Relaxed structures from a DFT study of Ti on Si's site at the threading edge (a-type) dislocation in SiC (P63mc)

They can include metastable forms and reference structures, such as a clean host or a free molecule. Learned potentials proposed many of the starting structures, and made any amorphous part.

The defect in the perfect supercell (C240Si239Ti), relaxed in r2SCAN:
480
Lattice="15.3883 -15.992 0 15.3883 15.992 0 0 0 10.0766" pbc="T T T"
Si 12.304 -10.648 0
Si 18.473 -10.648 0
Si 6.17 -0.001 0
Si 24.606 -0.001 0
Si 12.303 10.648 0
Si 18.474 10.648 0
C 13.847 -13.322 1.889
C 16.929 -13.322 1.889
C 12.309 -10.656 1.888
C 15.388 -10.658 1.886
C 18.468 -10.656 1.888
C 7.695 -7.996 1.887
C 10.771 -7.993 1.888
C 13.85 -7.993 1.887
C 16.927 -7.993 1.887
C 20.006 -7.994 1.888
C 6.157 -5.332 1.887
C 9.234 -5.33 1.887
C 12.311 -5.329 1.887
C 15.389 -5.329 1.887
C 18.466 -5.329 1.887
C 21.543 -5.33 1.887
C 24.619 -5.332 1.887
C 4.62 -2.667 1.886
C 7.697 -2.666 1.887
C 10.773 -2.665 1.887
C 13.85 -2.664 1.887
C 16.927 -2.665 1.887
C 20.004 -2.665 1.887
C 23.08 -2.666 1.887
C 26.157 -2.667 1.886
C 3.083 -0.001 1.889
C 6.161 -0.001 1.888
C 9.236 0 1.888
C 12.312 0 1.887
C 15.389 0 1.887
C 18.465 0 1.887
C 21.541 0 1.888
C 24.616 -0.001 1.888
C 27.694 -0.001 1.889
C 4.619 2.666 1.887
C 7.696 2.665 1.887
C 10.773 2.665 1.887
C 13.85 2.665 1.887
C 16.927 2.665 1.887
C 20.004 2.665 1.887
C 23.081 2.665 1.887
C 26.158 2.667 1.887
C 6.156 5.331 1.887
C 9.233 5.33 1.888
C 12.311 5.33 1.887
C 15.389 5.33 1.887
C 18.466 5.33 1.887
C 21.544 5.33 1.887
C 24.621 5.332 1.887
C 7.694 7.996 1.887
C 10.77 7.994 1.888
C 13.849 7.994 1.887
C 16.928 7.994 1.887
C 20.006 7.994 1.888
C 12.307 10.656 1.888
C 15.389 10.658 1.887
C 18.47 10.657 1.888
C 13.846 13.322 1.889
C 16.931 13.322 1.889
C 0 0 1.965
Si 15.389 -14.208 2.527
Si 13.848 -11.544 2.518
Si 16.929 -11.544 2.518
Si 9.233 -8.884 2.518
Si 12.31 -8.88 2.519
Si 15.388 -8.881 2.518
Si 18.467 -8.881 2.519
Si 21.543 -8.884 2.519
Si 7.696 -6.22 2.518
Si 10.772 -6.217 2.519
Si 13.85 -6.217 2.518
Si 16.927 -6.217 2.518
Si 20.005 -6.217 2.519
Si 23.081 -6.22 2.519
Si 6.158 -3.555 2.518
Si 9.235 -3.554 2.519
Si 12.312 -3.553 2.518
Si 15.389 -3.553 2.518
Si 18.465 -3.553 2.518
Si 21.542 -3.554 2.519
Si 24.619 -3.555 2.518
Si 1.545 -0.892 2.527
Si 4.622 -0.89 2.518
Si 7.698 -0.889 2.519
Si 10.774 -0.888 2.519
Si 13.85 -0.888 2.518
Si 16.927 -0.888 2.519
Si 20.003 -0.888 2.519
Si 23.079 -0.889 2.519
Si 26.154 -0.89 2.518
Si 29.232 -0.892 2.527
Si 3.08 1.778 2.518
Si 6.157 1.777 2.518
Si 9.234 1.777 2.519
Si 12.311 1.777 2.518
Si 15.389 1.777 2.518
Si 18.466 1.777 2.518
Si 21.543 1.777 2.518
Si 24.62 1.777 2.518
Si 27.697 1.778 2.518
Si 4.617 4.444 2.518
Si 7.694 4.442 2.518
Si 10.772 4.442 2.518
Si 13.85 4.442 2.518
Si 16.927 4.442 2.518
Si 20.005 4.442 2.518
Si 23.082 4.442 2.518
Si 26.16 4.444 2.518
Si 9.232 7.106 2.519
Si 12.31 7.106 2.518
Si 15.389 7.106 2.518
Si 18.467 7.106 2.518
Si 21.545 7.106 2.519
Si 10.769 9.77 2.519
Si 13.849 9.771 2.518
Si 16.928 9.771 2.518
Si 20.008 9.77 2.519
Si 12.307 12.434 2.518
Si 15.388 12.435 2.518
Si 18.47 12.434 2.518
C 15.388 -14.207 4.424
C 13.849 -11.544 4.411
C 16.928 -11.544 4.411
C 9.234 -8.884 4.413
C 12.31 -8.881 4.413
C 15.388 -8.881 4.413
C 18.466 -8.881 4.413
C 21.543 -8.884 4.413
C 7.696 -6.22 4.413
C 10.773 -6.218 4.413
C 13.85 -6.217 4.413
C 16.927 -6.217 4.413
C 20.004 -6.218 4.413
C 23.081 -6.22 4.413
C 6.158 -3.555 4.413
C 9.235 -3.554 4.413
C 12.312 -3.553 4.413
C 15.388 -3.553 4.413
C 18.465 -3.553 4.413
C 21.542 -3.554 4.413
C 24.618 -3.555 4.413
C 1.546 -0.893 4.424
C 4.622 -0.891 4.411
C 7.697 -0.889 4.413
C 10.774 -0.888 4.413
C 13.85 -0.888 4.413
C 16.927 -0.888 4.413
C 20.003 -0.888 4.413
C 23.079 -0.889 4.413
C 26.155 -0.891 4.411
C 29.231 -0.893 4.425
C 3.078 1.777 4.413
C 6.156 1.777 4.413
C 9.234 1.777 4.413
C 12.311 1.777 4.413
C 15.388 1.777 4.413
C 18.466 1.777 4.413
C 21.543 1.777 4.413
C 24.62 1.777 4.413
C 27.698 1.777 4.412
C 4.617 4.443 4.413
C 7.694 4.442 4.413
C 10.772 4.442 4.413
C 13.85 4.442 4.413
C 16.927 4.442 4.413
C 20.005 4.442 4.413
C 23.083 4.442 4.413
C 26.16 4.443 4.413
C 9.232 7.106 4.413
C 12.31 7.107 4.413
C 15.388 7.107 4.413
C 18.467 7.107 4.413
C 21.545 7.106 4.413
C 10.769 9.77 4.413
C 13.849 9.772 4.413
C 16.928 9.772 4.413
C 20.008 9.77 4.413
C 12.306 12.434 4.411
C 15.388 12.437 4.412
C 18.471 12.434 4.411
Si 13.847 -13.319 5.035
Si 16.929 -13.32 5.035
Si 12.31 -10.658 5.036
Si 15.388 -10.657 5.036
Si 18.467 -10.658 5.036
Si 7.695 -7.996 5.037
Si 10.772 -7.994 5.037
Si 13.85 -7.993 5.037
Si 16.927 -7.993 5.037
Si 20.005 -7.994 5.037
Si 6.157 -5.332 5.037
Si 9.234 -5.33 5.037
Si 12.311 -5.329 5.037
Si 15.388 -5.329 5.037
Si 18.466 -5.329 5.037
Si 21.543 -5.33 5.037
Si 24.619 -5.332 5.037
Si 4.62 -2.667 5.036
Si 7.697 -2.666 5.037
Si 10.773 -2.665 5.037
Si 13.85 -2.665 5.037
Si 16.927 -2.665 5.037
Si 20.004 -2.665 5.037
Si 23.08 -2.666 5.037
Si 26.157 -2.667 5.036
Si 0 0 5.041
Si 3.085 -0.002 5.035
Si 6.159 -0.001 5.036
Si 9.235 0 5.037
Si 12.312 0 5.037
Si 15.388 0 5.037
Si 18.465 0 5.037
Si 21.541 0 5.037
Si 24.618 -0.001 5.036
Si 27.692 -0.002 5.035
Si 4.617 2.666 5.037
Si 7.695 2.665 5.037
Si 10.772 2.665 5.037
Si 13.85 2.665 5.037
Si 16.927 2.665 5.037
Si 20.005 2.665 5.037
Si 23.082 2.665 5.037
Si 26.16 2.666 5.037
Si 6.156 5.331 5.037
Si 9.233 5.33 5.037
Si 12.311 5.33 5.037
Si 15.389 5.33 5.037
Si 18.466 5.33 5.037
Si 21.544 5.33 5.037
Si 24.621 5.331 5.037
Si 7.693 7.996 5.037
Si 10.771 7.994 5.037
Si 13.849 7.995 5.037
Si 16.928 7.995 5.037
Si 20.006 7.994 5.037
Si 12.308 10.658 5.036
Si 15.388 10.66 5.037
Si 18.469 10.658 5.036
Si 13.844 13.321 5.035
Si 16.932 13.321 5.035
C 13.846 -13.316 6.919
C 16.93 -13.316 6.92
C 12.309 -10.656 6.925
C 15.388 -10.657 6.925
C 18.468 -10.657 6.925
C 7.695 -7.996 6.926
C 10.771 -7.993 6.925
C 13.849 -7.993 6.925
C 16.927 -7.993 6.925
C 20.005 -7.993 6.925
C 6.157 -5.332 6.925
C 9.234 -5.33 6.925
C 12.311 -5.329 6.926
C 15.388 -5.329 6.926
C 18.466 -5.329 6.926
C 21.543 -5.33 6.926
C 24.619 -5.332 6.926
C 4.62 -2.667 6.925
C 7.697 -2.666 6.925
C 10.773 -2.665 6.926
C 13.85 -2.665 6.926
C 16.927 -2.665 6.926
C 20.004 -2.665 6.926
C 23.08 -2.666 6.925
C 26.157 -2.667 6.925
C 3.088 -0.003 6.919
C 6.16 -0.001 6.925
C 9.236 0 6.925
C 12.312 0 6.926
C 15.388 0 6.926
C 18.465 0 6.926
C 21.541 0 6.925
C 24.616 -0.001 6.925
C 27.689 -0.002 6.919
C 4.618 2.666 6.927
C 7.696 2.665 6.926
C 10.773 2.665 6.926
C 13.85 2.665 6.926
C 16.927 2.665 6.926
C 20.004 2.665 6.926
C 23.081 2.665 6.926
C 26.159 2.666 6.927
C 6.156 5.332 6.926
C 9.233 5.33 6.926
C 12.311 5.33 6.926
C 15.388 5.33 6.926
C 18.466 5.33 6.926
C 21.544 5.33 6.926
C 24.621 5.332 6.926
C 7.694 7.996 6.926
C 10.77 7.994 6.925
C 13.849 7.994 6.926
C 16.928 7.994 6.926
C 20.007 7.994 6.925
C 12.308 10.657 6.925
C 15.389 10.659 6.927
C 18.469 10.657 6.925
C 13.842 13.318 6.92
C 16.935 13.318 6.919
C 0 0 6.951
Si 1.563 0.902 7.544
Si 29.213 0.903 7.544
Si 15.389 14.187 7.544
Si 12.307 -12.431 7.558
Si 15.388 -12.434 7.554
Si 18.47 -12.431 7.558
Si 10.77 -9.769 7.557
Si 13.849 -9.77 7.556
Si 16.928 -9.77 7.556
Si 20.007 -9.769 7.557
Si 9.233 -7.106 7.557
Si 12.31 -7.106 7.557
Si 15.388 -7.105 7.557
Si 18.466 -7.106 7.557
Si 21.544 -7.106 7.557
Si 4.619 -4.445 7.556
Si 7.695 -4.442 7.557
Si 10.773 -4.441 7.557
Si 13.85 -4.441 7.557
Si 16.927 -4.441 7.557
Si 20.004 -4.442 7.557
Si 23.081 -4.442 7.557
Si 26.158 -4.445 7.556
Si 3.081 -1.779 7.554
Si 6.158 -1.777 7.556
Si 9.235 -1.777 7.557
Si 12.312 -1.776 7.557
Si 15.388 -1.776 7.557
Si 18.465 -1.777 7.557
Si 21.542 -1.777 7.557
Si 24.618 -1.777 7.556
Si 27.696 -1.779 7.554
Si 4.624 0.888 7.558
Si 7.698 0.888 7.557
Si 10.774 0.888 7.557
Si 13.85 0.888 7.557
Si 16.927 0.888 7.557
Si 20.003 0.888 7.557
Si 23.078 0.888 7.557
Si 26.153 0.888 7.558
Si 6.157 3.555 7.557
Si 9.234 3.553 7.557
Si 12.311 3.553 7.557
Si 15.388 3.553 7.557
Si 18.466 3.553 7.557
Si 21.543 3.553 7.557
Si 24.619 3.555 7.557
Si 7.695 6.219 7.557
Si 10.771 6.217 7.557
Si 13.85 6.217 7.557
Si 16.927 6.217 7.557
Si 20.006 6.217 7.557
Si 23.082 6.219 7.557
Si 9.232 8.883 7.557
Si 12.309 8.881 7.557
Si 15.388 8.881 7.557
Si 18.468 8.88 7.557
Si 21.545 8.883 7.557
Si 13.846 11.543 7.558
Si 16.931 11.543 7.558
C 15.388 -12.433 9.45
C 3.082 -1.779 9.45
C 27.695 -1.779 9.45
C 1.651 0.953 9.411
C 29.125 0.954 9.41
C 15.389 14.085 9.411
C 12.297 -12.415 9.453
C 18.48 -12.416 9.453
C 10.766 -9.764 9.451
C 13.848 -9.768 9.451
C 16.929 -9.768 9.451
C 20.01 -9.765 9.451
C 9.232 -7.105 9.451
C 12.31 -7.105 9.451
C 15.389 -7.105 9.451
C 18.467 -7.105 9.451
C 21.545 -7.105 9.451
C 4.62 -4.446 9.451
C 7.696 -4.442 9.451
C 10.773 -4.441 9.451
C 13.85 -4.441 9.451
C 16.927 -4.441 9.451
C 20.004 -4.441 9.451
C 23.081 -4.442 9.451
C 26.157 -4.446 9.451
C 6.16 -1.778 9.451
C 9.236 -1.777 9.451
C 12.312 -1.776 9.451
C 15.388 -1.776 9.451
C 18.465 -1.776 9.451
C 21.541 -1.777 9.451
C 24.617 -1.778 9.451
C 4.643 0.889 9.453
C 7.704 0.889 9.451
C 10.776 0.888 9.451
C 13.851 0.888 9.451
C 16.926 0.888 9.451
C 20.001 0.888 9.451
C 23.073 0.889 9.451
C 26.134 0.889 9.453
C 6.16 3.556 9.451
C 9.235 3.553 9.451
C 12.312 3.553 9.451
C 15.389 3.553 9.451
C 18.465 3.553 9.451
C 21.542 3.553 9.451
C 24.616 3.556 9.451
C 7.696 6.22 9.451
C 10.771 6.216 9.451
C 13.85 6.216 9.451
C 16.927 6.216 9.451
C 20.006 6.216 9.451
C 23.081 6.22 9.451
C 9.232 8.883 9.451
C 12.307 8.875 9.451
C 15.389 8.878 9.451
C 18.47 8.875 9.451
C 21.544 8.883 9.451
C 13.837 11.526 9.453
C 16.94 11.526 9.453
Ti -0.001 0 10.017
Si 13.834 -13.302 10.075
Si 16.943 -13.303 10.075
Si 15.388 -10.655 10.074
Si 7.694 -7.996 10.075
Si 10.77 -7.991 10.075
Si 13.849 -7.992 10.075
Si 16.927 -7.992 10.075
Si 20.007 -7.991 10.075
Si 6.158 -5.332 10.075
Si 9.234 -5.329 10.075
Si 12.311 -5.329 10.075
Si 15.389 -5.329 10.075
Si 18.466 -5.329 10.075
Si 21.543 -5.329 10.075
Si 24.619 -5.332 10.075
Si 4.622 -2.668 10.074
Si 7.697 -2.666 10.075
Si 10.774 -2.665 10.075
Si 13.85 -2.665 10.075
Si 16.927 -2.665 10.075
Si 20.003 -2.665 10.075
Si 23.079 -2.666 10.075
Si 26.155 -2.669 10.074
Si 3.107 0.001 10.075
Si 9.239 0 10.075
Si 12.313 0 10.075
Si 15.389 0 10.075
Si 18.464 0 10.075
Si 21.538 0 10.075
Si 27.67 0.002 10.075
Si 4.623 2.669 10.075
Si 7.698 2.665 10.075
Si 10.774 2.665 10.075
Si 13.85 2.665 10.075
Si 16.927 2.665 10.075
Si 20.003 2.665 10.075
Si 23.079 2.665 10.075
Si 26.154 2.669 10.075
Si 6.158 5.333 10.075
Si 9.233 5.329 10.075
Si 12.311 5.329 10.075
Si 15.388 5.329 10.075
Si 18.466 5.329 10.075
Si 21.544 5.329 10.075
Si 24.619 5.333 10.075
Si 7.694 7.996 10.075
Si 10.769 7.991 10.075
Si 13.849 7.992 10.075
Si 16.928 7.992 10.075
Si 20.008 7.991 10.075
Si 15.388 10.654 10.075
Si 13.837 13.301 10.075
Si 16.94 13.3 10.075

The defect in the perfect supercell (C240Si239Ti), relaxed in r2SCAN:
480
Lattice="15.3883 -15.992 0 15.3883 15.992 0 0 0 10.0766" pbc="T T T"
Si 16.927 -13.313 0.013
Si 3.09 -0.008 0.013
Si 30.764 -0.008 0.013
Si 16.927 7.994 -0.001
Si 15.388 10.658 -0.001
Si 18.467 10.658 -0.001
C 13.848 -13.326 1.887
C 16.927 -13.316 1.9
C 12.31 -10.661 1.888
C 15.386 -10.656 1.886
C 18.468 -10.656 1.886
C 7.695 -7.998 1.887
C 10.772 -7.996 1.887
C 13.849 -7.993 1.887
C 16.927 -7.993 1.887
C 20.006 -7.993 1.887
C 6.157 -5.334 1.887
C 9.234 -5.331 1.887
C 12.311 -5.329 1.887
C 15.388 -5.329 1.887
C 18.466 -5.329 1.887
C 21.544 -5.329 1.887
C 24.62 -5.331 1.887
C 4.62 -2.671 1.886
C 7.697 -2.667 1.887
C 10.773 -2.665 1.887
C 13.85 -2.665 1.887
C 16.927 -2.664 1.887
C 20.004 -2.664 1.887
C 23.081 -2.665 1.887
C 26.158 -2.667 1.887
C 3.087 -0.006 1.9
C 6.161 -0.001 1.886
C 9.236 0 1.887
C 12.312 0 1.887
C 15.389 0.001 1.887
C 18.466 0 1.887
C 21.542 0 1.887
C 24.618 0 1.887
C 27.693 -0.001 1.886
C 30.767 -0.006 1.9
C 4.618 2.666 1.887
C 7.695 2.665 1.888
C 10.773 2.665 1.888
C 13.85 2.665 1.887
C 16.927 2.665 1.887
C 20.004 2.665 1.887
C 23.082 2.665 1.888
C 26.159 2.665 1.888
C 6.156 5.331 1.888
C 9.233 5.33 1.888
C 12.311 5.33 1.888
C 15.388 5.33 1.888
C 18.466 5.33 1.888
C 21.544 5.33 1.888
C 24.621 5.33 1.888
C 7.694 7.996 1.887
C 10.771 7.995 1.887
C 13.849 7.995 1.888
C 16.927 7.995 1.888
C 20.005 7.995 1.888
C 12.309 10.658 1.887
C 15.388 10.66 1.888
C 18.467 10.66 1.888
C 13.846 13.321 1.886
C 16.927 13.324 1.887
Si 15.386 -14.214 2.52
Si 13.849 -11.548 2.518
Si 16.927 -11.538 2.517
Si 9.234 -8.885 2.518
Si 12.311 -8.883 2.518
Si 15.387 -8.88 2.518
Si 18.467 -8.88 2.518
Si 21.544 -8.884 2.518
Si 7.696 -6.221 2.518
Si 10.773 -6.219 2.518
Si 13.849 -6.217 2.518
Si 16.927 -6.217 2.518
Si 20.005 -6.217 2.518
Si 23.082 -6.219 2.518
Si 6.159 -3.557 2.518
Si 9.235 -3.555 2.518
Si 12.312 -3.553 2.518
Si 15.389 -3.552 2.518
Si 18.466 -3.552 2.518
Si 21.543 -3.553 2.518
Si 24.619 -3.555 2.518
Si 1.539 -0.892 2.52
Si 4.627 -0.895 2.518
Si 7.699 -0.89 2.518
Si 10.774 -0.889 2.518
Si 13.851 -0.888 2.518
Si 16.927 -0.888 2.518
Si 20.004 -0.888 2.518
Si 23.08 -0.889 2.518
Si 26.156 -0.89 2.518
Si 29.227 -0.895 2.518
Si 3.08 1.778 2.52
Si 6.157 1.776 2.518
Si 9.235 1.777 2.518
Si 12.312 1.777 2.518
Si 15.389 1.777 2.518
Si 18.466 1.777 2.518
Si 21.543 1.777 2.518
Si 24.62 1.777 2.518
Si 27.698 1.776 2.518
Si 4.617 4.444 2.518
Si 7.695 4.442 2.519
Si 10.772 4.442 2.519
Si 13.85 4.442 2.519
Si 16.927 4.442 2.519
Si 20.005 4.442 2.519
Si 23.082 4.442 2.519
Si 26.16 4.442 2.519
Si 9.232 7.107 2.518
Si 12.31 7.107 2.519
Si 15.388 7.107 2.519
Si 18.466 7.107 2.519
Si 21.544 7.107 2.519
Si 10.77 9.771 2.518
Si 13.849 9.771 2.519
Si 16.927 9.772 2.519
Si 20.006 9.771 2.519
Si 12.307 12.435 2.518
Si 15.387 12.437 2.518
Si 18.468 12.436 2.518
C 15.387 -14.215 4.414
C 13.85 -11.549 4.414
C 16.927 -11.533 4.404
C 9.234 -8.885 4.413
C 12.311 -8.883 4.413
C 15.387 -8.879 4.412
C 18.467 -8.879 4.412
C 21.543 -8.884 4.413
C 7.697 -6.221 4.413
C 10.773 -6.219 4.413
C 13.85 -6.216 4.412
C 16.927 -6.216 4.412
C 20.005 -6.216 4.412
C 23.081 -6.219 4.413
C 6.16 -3.558 4.412
C 9.236 -3.555 4.413
C 12.312 -3.553 4.413
C 15.389 -3.552 4.413
C 18.466 -3.552 4.413
C 21.542 -3.553 4.413
C 24.618 -3.555 4.413
C 1.539 -0.891 4.414
C 4.631 -0.897 4.404
C 7.7 -0.891 4.412
C 10.775 -0.889 4.413
C 13.851 -0.888 4.413
C 16.927 -0.888 4.413
C 20.003 -0.888 4.413
C 23.079 -0.889 4.413
C 26.154 -0.891 4.412
C 29.223 -0.897 4.404
C 3.079 1.777 4.414
C 6.157 1.776 4.414
C 9.235 1.776 4.413
C 12.312 1.777 4.413
C 15.389 1.777 4.413
C 18.466 1.777 4.413
C 21.543 1.777 4.413
C 24.62 1.776 4.413
C 27.698 1.776 4.414
C 4.616 4.443 4.414
C 7.694 4.442 4.413
C 10.772 4.442 4.413
C 13.85 4.442 4.413
C 16.927 4.442 4.413
C 20.005 4.442 4.413
C 23.082 4.442 4.413
C 26.16 4.442 4.413
C 9.232 7.107 4.413
C 12.31 7.107 4.413
C 15.388 7.107 4.413
C 18.466 7.107 4.413
C 21.544 7.107 4.413
C 10.769 9.77 4.413
C 13.848 9.771 4.413
C 16.927 9.772 4.413
C 20.006 9.771 4.413
C 12.306 12.434 4.412
C 15.387 12.437 4.414
C 18.468 12.437 4.414
Si 13.848 -13.326 5.038
Si 16.927 -13.31 5.022
Si 12.31 -10.66 5.037
Si 15.387 -10.654 5.037
Si 18.468 -10.654 5.037
Si 7.695 -7.998 5.037
Si 10.772 -7.996 5.037
Si 13.848 -7.992 5.037
Si 16.927 -7.992 5.036
Si 20.006 -7.992 5.037
Si 6.158 -5.334 5.037
Si 9.235 -5.332 5.037
Si 12.311 -5.329 5.037
Si 15.388 -5.328 5.037
Si 18.466 -5.328 5.037
Si 21.543 -5.329 5.037
Si 24.62 -5.332 5.037
Si 4.622 -2.671 5.037
Si 7.698 -2.668 5.036
Si 10.774 -2.665 5.037
Si 13.85 -2.664 5.037
Si 16.927 -2.664 5.037
Si 20.004 -2.664 5.037
Si 23.081 -2.665 5.037
Si 26.157 -2.668 5.036
Si 3.092 -0.009 5.022
Si 6.163 -0.003 5.037
Si 9.238 -0.001 5.037
Si 12.313 0 5.037
Si 15.389 0.001 5.037
Si 18.465 0.001 5.037
Si 21.542 0 5.037
Si 24.617 -0.001 5.037
Si 27.691 -0.003 5.037
Si 30.762 -0.009 5.022
Si 4.618 2.666 5.038
Si 7.696 2.665 5.037
Si 10.773 2.665 5.037
Si 13.85 2.665 5.037
Si 16.927 2.665 5.037
Si 20.004 2.665 5.037
Si 23.081 2.665 5.037
Si 26.159 2.665 5.037
Si 6.156 5.332 5.037
Si 9.233 5.33 5.037
Si 12.311 5.33 5.037
Si 15.388 5.33 5.037
Si 18.466 5.33 5.037
Si 21.544 5.33 5.037
Si 24.621 5.33 5.037
Si 7.694 7.996 5.037
Si 10.771 7.994 5.037
Si 13.849 7.995 5.037
Si 16.927 7.995 5.037
Si 20.005 7.995 5.037
Si 12.308 10.658 5.037
Si 15.388 10.659 5.037
Si 18.467 10.659 5.037
Si 13.844 13.321 5.037
Si 16.927 13.324 5.038
C 13.846 -13.325 6.928
C 16.927 -13.215 6.892
C 12.308 -10.659 6.926
C 15.378 -10.641 6.926
C 18.477 -10.641 6.926
C 7.696 -7.999 6.926
C 10.772 -7.995 6.926
C 13.846 -7.988 6.925
C 16.927 -7.99 6.925
C 20.008 -7.988 6.925
C 6.16 -5.339 6.925
C 9.235 -5.332 6.925
C 12.31 -5.328 6.925
C 15.388 -5.328 6.925
C 18.466 -5.328 6.925
C 21.544 -5.328 6.925
C 24.619 -5.332 6.925
C 4.629 -2.685 6.926
C 7.699 -2.668 6.925
C 10.774 -2.665 6.925
C 13.851 -2.664 6.925
C 16.927 -2.664 6.925
C 20.004 -2.664 6.925
C 23.08 -2.665 6.925
C 26.155 -2.668 6.925
C 3.174 -0.056 6.892
C 30.68 -0.056 6.892
C 6.179 -0.002 6.926
C 9.242 -0.001 6.925
C 12.314 0 6.925
C 15.389 0 6.925
C 18.465 0 6.926
C 21.54 0 6.925
C 24.612 -0.001 6.925
C 27.676 -0.002 6.926
C 4.62 2.667 6.928
C 7.698 2.666 6.926
C 10.774 2.665 6.926
C 13.851 2.665 6.926
C 16.927 2.665 6.926
C 20.004 2.665 6.926
C 23.081 2.665 6.926
C 26.157 2.666 6.926
C 6.158 5.333 6.926
C 9.234 5.33 6.926
C 12.311 5.33 6.926
C 15.389 5.33 6.926
C 18.466 5.33 6.926
C 21.543 5.33 6.926
C 24.62 5.33 6.926
C 7.695 7.997 6.926
C 10.77 7.993 6.926
C 13.849 7.994 6.926
C 16.927 7.994 6.926
C 20.006 7.994 6.926
C 12.306 10.653 6.925
C 15.387 10.657 6.926
C 18.467 10.657 6.926
C 13.837 13.307 6.926
C 16.927 13.322 6.928
Si 12.306 -12.436 7.557
Si 15.379 -12.415 7.556
Si 18.476 -12.415 7.556
Si 10.77 -9.772 7.557
Si 13.843 -9.762 7.557
Si 16.927 -9.765 7.556
Si 20.012 -9.762 7.557
Si 9.233 -7.108 7.557
Si 12.309 -7.103 7.557
Si 15.387 -7.104 7.556
Si 18.467 -7.104 7.556
Si 21.546 -7.103 7.557
Si 4.623 -4.454 7.557
Si 7.697 -4.445 7.556
Si 10.772 -4.441 7.556
Si 13.85 -4.44 7.556
Si 16.927 -4.44 7.556
Si 20.005 -4.44 7.556
Si 23.082 -4.441 7.556
Si 26.158 -4.445 7.556
Si 3.094 -1.797 7.556
Si 6.162 -1.781 7.556
Si 9.237 -1.777 7.556
Si 12.312 -1.776 7.556
Si 15.389 -1.776 7.556
Si 18.466 -1.776 7.556
Si 21.542 -1.776 7.556
Si 24.618 -1.777 7.556
Si 27.692 -1.781 7.556
Ti 1.539 0.888 7.554
Si 4.642 0.884 7.556
Si 7.707 0.889 7.557
Si 10.777 0.888 7.557
Si 13.851 0.889 7.557
Si 16.927 0.889 7.557
Si 20.003 0.889 7.557
Si 23.077 0.888 7.557
Si 26.147 0.889 7.557
Si 29.213 0.884 7.556
Si 6.16 3.556 7.557
Si 9.236 3.554 7.557
Si 12.312 3.553 7.557
Si 15.389 3.553 7.557
Si 18.466 3.553 7.557
Si 21.542 3.553 7.557
Si 24.619 3.554 7.557
Si 7.696 6.22 7.557
Si 10.772 6.218 7.557
Si 13.85 6.218 7.557
Si 16.927 6.217 7.557
Si 20.005 6.218 7.557
Si 23.082 6.218 7.557
Si 9.233 8.884 7.557
Si 12.308 8.88 7.557
Si 15.388 8.881 7.557
Si 18.466 8.881 7.557
Si 21.546 8.88 7.557
Si 13.843 11.537 7.557
Si 16.927 11.544 7.557
Si 15.373 14.195 7.556
C 12.308 -12.437 9.451
C 15.386 -12.432 9.453
C 18.468 -12.432 9.453
C 10.77 -9.772 9.451
C 13.846 -9.768 9.451
C 16.927 -9.77 9.451
C 20.008 -9.768 9.451
C 9.233 -7.108 9.451
C 12.309 -7.105 9.451
C 15.388 -7.105 9.451
C 18.467 -7.105 9.451
C 21.545 -7.105 9.451
C 4.619 -4.448 9.451
C 7.695 -4.444 9.451
C 10.772 -4.442 9.451
C 13.85 -4.441 9.451
C 16.927 -4.441 9.451
C 20.005 -4.441 9.451
C 23.082 -4.442 9.451
C 26.159 -4.444 9.451
C 3.082 -1.782 9.453
C 6.158 -1.779 9.451
C 9.235 -1.777 9.451
C 12.312 -1.776 9.451
C 15.389 -1.776 9.451
C 18.466 -1.776 9.451
C 21.543 -1.776 9.451
C 24.62 -1.777 9.451
C 27.697 -1.779 9.451
C 4.623 0.887 9.453
C 7.7 0.889 9.451
C 10.775 0.889 9.451
C 13.851 0.889 9.451
C 16.927 0.889 9.451
C 20.004 0.889 9.451
C 23.08 0.889 9.451
C 26.155 0.889 9.451
C 29.232 0.887 9.453
C 6.158 3.555 9.451
C 9.235 3.554 9.452
C 12.312 3.553 9.451
C 15.389 3.554 9.451
C 18.466 3.553 9.451
C 21.543 3.553 9.451
C 24.62 3.554 9.452
C 7.696 6.22 9.451
C 10.772 6.218 9.451
C 13.85 6.218 9.451
C 16.927 6.218 9.452
C 20.005 6.218 9.452
C 23.082 6.218 9.451
C 9.233 8.884 9.451
C 12.31 8.882 9.451
C 15.388 8.882 9.452
C 18.466 8.882 9.452
C 21.545 8.882 9.451
C 13.848 11.544 9.451
C 16.927 11.546 9.452
C 15.384 14.21 9.453
C 1.539 0.888 9.552
Si 13.847 -13.325 10.075
Si 12.309 -10.66 10.075
Si 15.386 -10.655 10.075
Si 18.469 -10.655 10.075
Si 7.695 -7.998 10.075
Si 10.771 -7.995 10.075
Si 13.848 -7.993 10.075
Si 16.927 -7.993 10.075
Si 20.006 -7.993 10.075
Si 6.157 -5.334 10.075
Si 9.234 -5.331 10.075
Si 12.311 -5.329 10.075
Si 15.388 -5.329 10.075
Si 18.466 -5.329 10.075
Si 21.544 -5.329 10.075
Si 24.621 -5.331 10.075
Si 4.621 -2.671 10.075
Si 7.697 -2.667 10.075
Si 10.773 -2.665 10.075
Si 13.85 -2.665 10.075
Si 16.927 -2.664 10.075
Si 20.004 -2.665 10.075
Si 23.081 -2.665 10.075
Si 26.158 -2.667 10.075
Si 6.162 -0.001 10.075
Si 9.237 0 10.075
Si 12.313 0 10.075
Si 15.389 0 10.075
Si 18.465 0 10.075
Si 21.542 0 10.075
Si 24.618 0 10.075
Si 27.692 -0.001 10.075
Si 4.619 2.667 10.075
Si 7.697 2.666 10.075
Si 10.773 2.665 10.075
Si 13.85 2.665 10.075
Si 16.927 2.665 10.075
Si 20.004 2.665 10.075
Si 23.081 2.665 10.075
Si 26.158 2.665 10.075
Si 6.157 5.332 10.075
Si 9.234 5.33 10.075
Si 12.311 5.33 10.075
Si 15.389 5.33 10.075
Si 18.466 5.33 10.075
Si 21.543 5.33 10.075
Si 24.621 5.33 10.075
Si 7.695 7.997 10.075
Si 10.771 7.994 10.075
Si 13.849 7.994 10.075
Si 20.005 7.994 10.075
Si 12.309 10.658 10.075
Si 13.845 13.321 10.075
Si 16.927 13.323 10.075
